| compound | symmetry | case | method | remark | result |
|---|---|---|---|---|---|
| cation-codoped polar orthorhombic Hf0.5Zr0.5O2 containing In (12.5% of cation sites) and Nb (12.5% of cation sites) | - | fully relaxed, one Hf12Zr12In4Nb4O64 SQS, uniform switching through the tetragonal P4_2/nmc structure | PBEsol | the same calculation in r2SCAN+rVV10 missed its lab check; real films switch at far lower fields | intrinsic coercive field from the path's steepest slope (forward) 9.2 MV/cm; intrinsic coercive field from the path's steepest slope (backward) 12.6 MV/cm |
| hydroxylated m-ZrO2(-111) surface (4.5 bridging OH/nm²) | - | reaction [C4H8O]H* + HfCl4 → [C4H8O]HfCl3* + HCl at a full inhibitor layer of butanal (bound by butanal + H* → C4H9O*; 3.0 per nm²), supercell area of 1.33 nm² | r²SCAN+rVV10 | an unconfirmed saddle | reacting H-Cl distance at the transition state 1.44 Å; reacting Hf-O distance at the transition state 2.12 Å; reacting O-H distance at the transition state 1.38 Å; reacting Hf-Cl distance at the transition state 2.78 Å |
| Ru(0001) with one hcp-bound O atom per four top-layer Ru atoms (2×2 periodicity) | - | O atom (bonded to C, and to Ru of the surface) of intact adsorbed CO2, adsorbate coverage of 0.99 per nm² | r²SCAN on r²SCAN+rVV10 geometries | - | Bader charge of O (ground state) -1.15 e; Bader charge of O (with the core hole, counting its charge) -0.71 e; adsorbate's gain of Bader electrons with the core hole (which overstates the charge transfer) 0.48 |
| pair of neutral S and Zr atoms in vacuum | - | best candidate found for the electronic ground state | scalar-relativistic r²SCAN | - | highest occupied orbital energy (1.1 Å apart) -3.47 eV; highest occupied orbital energy (1.2 Å apart) -3.29 eV; highest occupied orbital energy (1.3 Å apart) -3.46 eV; highest occupied orbital energy (1.4 Å apart) -3.47 eV; highest occupied orbital energy (1.5 Å apart) -3.38 eV; highest occupied orbital energy (1.6 Å apart) -3.37 eV |
| Si-Si bond scission (Si cluster model: Si(SiH3)F2-SiH3, etchant: 2 × HF, solvent: water) | - | 3 more waters included explicitly, 1 mol dm⁻³ etchant with its components already associated, proceeds associatively | DLPNO-CCSD(T)/CBS//B3LYP-D4 plus ωB97M-V/SMD solvation | this method missed its lab check; the change with temperature is unreliable | log10 of the Eyring rate per bond in s⁻¹ (80 °C, 1 mol/L of preassociated etchant) -4.1 |
| hydroxylated α-Al2O3(0001), with 15.3 bridging OH per nm² | - | reaction O-H* + TiCl4 → O-TiCl3* + HCl (first ligand exchange), 1.37 nm² cell | ωB97M-V//r²SCAN+rVV10 | not checked against measurements | adsorption energy before reaction (negative if bound) -1.01 eV; reaction energy (from the separated reactants to the separated products) -0.44 eV; reaction energy (from the separated reactants to the separated products, at the best site found) -1.46 eV; reaction energy (from the separated reactants to the adsorbed products, before desorption) -0.84 eV; desorption energy of the gaseous product 0.40 eV |
| ordinary oxygen site in the vicinity of the interface of amorphous Al2O3 on amorphous InGa3Zn2O8 | - | 0.8 Å into the amorphous InGa3Zn2O8 from interface 2, total charge +1, reaction: O-H → H on another O, sought towards the channel's middle | HSE06 | one path at one site in one model; an end point may not be fully relaxed; the path dips below its start; the reactants have a lower arrangement; not checked against measurements | reaction energy (final less initial state) -0.35 eV |
| conversion of surface-bound cyclo[C(CHCH2)CHCHCHCH] to cyclo[C(CHCH)CHCHCHCH] by O adatoms, with OH* as co-product, on Ni(111) | - | - | harmonic transition-state theory on r²SCAN+rVV10//rev-vdW-DF2 | the same calculation in rev-vdW-DF2 missed its lab check on barriers | log10 of the forward rate constant in s⁻¹ (200 °C, per site at unit coverages) 2.9; log10 of the forward rate constant in s⁻¹ (300 °C, per site at unit coverages) 4.6; log10 of the forward rate constant in s⁻¹ (400 °C, per site at unit coverages) 5.9; log10 of the backward rate constant in s⁻¹ (300 °C, per site at unit coverages) 4.5 |
| a Si dangling bond (backed by three C) with added Cl near the interface of SiO2 on the polar faces of 4H-SiC | - | 0.8 Å into the 4H-SiC from interface 1, the Si face, (0001), of 4H-SiC against SiO2 | r²SCAN | one site in one model; shallow levels aren't counted; a lower structure may be missing | stable charge across the gap of 4H-SiC 0.00 e |
| a-SiO2 with 4.1 surface OH sites per nm² | - | loss peak (mostly the O-H stretch of hydrogen-bonded OH bonded to Hf and Si) in the infrared difference spectrum (after less before, reacting groups only, field normal to the surface, 20 cm-1 line width) of the step O-H* + O-HfCl3* → (O)2HfCl2* + HCl (earlier: HfCl4 binds at O-H and loses Cl as HCl), simulation cell of 1.5 nm² | r²SCAN+rVV10 | such values missed their lab check in r2SCAN+rVV10; one small patch, and a learned potential made the glass; the product may have lower forms | harmonic wavenumber 3461 cm-1 |
| amorphous In-Ga-Zn oxide (In:Ga:Zn = 1:2:1) | - | Ga atom (bonded to 5 O; 3.25 Å from the defect) at an O vacancy holding one H (charge -1; as H on metal; the missing O was bonded to 1 In, 1 Ga and 1 Zn; nearest metals Ga at 1.7 Å, In at 2.1 Å, Zn at 2.5 Å, Ga at 2.9 Å and Ga at 3.1 Å) | r²SCAN | such values missed their lab check; a learned potential made the glass; it may ionize in a larger cell; metals trap two of the electrons, and in HSE06 such forms are almost never as stable as charge +1 | quadrupole coupling C_Q of ⁷¹Ga 8.5 MHz; field-gradient asymmetry η 0.80 |
| 3C-SiC | F-43m | vacancy on Si's site, charge +2, no free-carrier scattering, 1e20 defects/cm³ | PBEsol (partly with r²SCAN force constants) + T-matrix and Boltzmann transport | the same calculation in r2SCAN missed its lab check on dopants that give free carriers; the defect's scattering is probably a little low; may not be converged in the phonon mesh; the change in the bonds probably reaches beyond the atoms calculated; rough, as its electronic state depends on the k-points; a lower structure may have been missed; this charge state may not be the stable one; sensitive to a small gap between the defect's levels | reduction of the lattice thermal conductivity at 300 K 65 %; added thermal resistivity at 300 K 3.9 m K/kW |
| aqueous-phase ligand exchange between [MoO2(OH)2(H2O)] and C3H6O3 yielding [MoO2(C3H5O3)(OH)(H2O)] + H2O | - | ligand, in any protonation state: L-lactate | ωB97M-V/SMD//B3LYP-D4 with 12 explicit outer waters | not checked against measurements, and ωB97M-V/SMD's mean absolute error on binding constants is 1.8 log units | log10 of the equilibrium constant at 25 °C 6.0; standard Gibbs energy of reaction at 25 °C -34.0 kJ/mol |
| (0001)-oriented beta-Si3N4 with surface concentrations of 6.0 NH2/nm2 and 6.0 NH/nm2 | - | reaction N-H* + SiMe3(NHSiMe3) → N-SiMe2(NHSiMe3)* + CH4 (first ligand exchange), simulation cell of area 1.50 nm² | RPBE//r²SCAN+rVV10 | not checked against measurements | adsorption energy before reaction (negative if bound) 0.36 eV; reaction energy (from the separated reactants to the separated products) -0.24 eV; reaction energy (from the separated reactants to the adsorbed products, before desorption) -0.09 eV; desorption energy of the gaseous product -0.15 eV |
| bare amorphous InGaZnO4 | - | surface Zn atom (bonded to 3 O, and to 2 F of the adsorbate; 3.1 Å below the adsorbate-free surface's top heavy atom) beside reacted F2 (split into F (on Ga and Zn) and F (on Zn)), coverage 0.86 per nm² | r²SCAN on r²SCAN+rVV10 geometries | one small patch, and a learned potential made the glass; other products may be lower | Bader charge of Zn (ground state) 1.40 e; Bader charge of Zn (with the core hole, counting its charge) 2.00 e |
| complex of substitutional C_B and a neighboring H adatom in an isolated h-BN monolayer | - | - | dielectric-dependent range-separated hybrid r²SCAN | the same atoms are lower as another defect; one charge is never the lowest in HSE06 (negative U); such values missed their lab check | transition level above valence band (+2/+1) 0.81 eV; transition level relative to the vacuum level (+2/+1) -7.03 eV |